r²SCAN gives CrFeRh4Ge2 (R-3m) (remark: doubtful: it includes the strain energy of another functional's geometry) an enthalpy of formation of -0.4 eV/atom.
rev-vdW-DF2 gives ordered Ge0.5Sn0.5S (Pma2, #28) an enthalpy of formation of -0.4 eV/atom.
GGA-PBEsol gives LiPdAl2 (Fm-3m) an enthalpy of formation of -0.7 eV/atom.
MACE-MPA-0+D3(BJ) (machine-learned potential) predicts that ordered Cd0.25Zn0.75O (Cm, #8) (P1 order with 46% unlike pairs) has an enthalpy of formation of -1.5 eV/atom.
GGA-PBEsol gives CsYCdN2 (P-4m2, #115) an enthalpy of formation of -0.4 eV/atom.
GGA-PBE predicts that CdHg2Zn5Te8 (Pm, #6) (remark: doubtful: it includes the strain energy of another functional's geometry) has an enthalpy of formation of -0.2 eV/atom.
PBE+D3 predicts that CdHgBr4 (P-4m2) has an enthalpy of formation of -0.8 eV/atom.
GGA-PBE predicts that GaFeO3 (Pm-3m, #221) has an enthalpy of formation of -0.8 eV/atom.
revTPSS gives PZT 50/50 (Pb2ZrTiO6) (P4mm, #99) (remark: doubtful: it includes the strain energy of another functional's geometry) an enthalpy of formation of -2.4 eV/atom.
PET-OMat-S (machine-learned potential) predicts that TaRuAgCo (Pmmm) has an enthalpy of formation of 0.1 eV/atom.
WC gives ordered Sn0.625Si0.375 (P3m1, #156) (remark: doubtful: it includes the strain energy of another functional's geometry) an enthalpy of formation of 0.2 eV/atom.
TPSS predicts that Zn2YNbO6 (Cc, #9) (remark: doubtful: it includes the strain energy of another functional's geometry) has an enthalpy of formation of -2.4 eV/atom.